According to rev-vdW-DF2, AlH$_{2}$(CH$_{3}$) on Al/Ru-terminated RuAl(110) (remark: a bond is so stretched that an adsorbate may be little more than its pieces) has a d$_{min}$(Al–Ru), adsorbate Al to surface Ru of 2.47 Å, a minimum Al-Al bond length between adsorbate and surface of 2.92 Å, a d$_{min}$(H–Ru), adsorbate H to surface Ru of 1.66 Å, a d_Al–C of the adsorbed species of 1.95 Å, a d_C–H of the adsorbed species of 1.10 Å and a d_Al–H of the adsorbed species of 2.02 Å.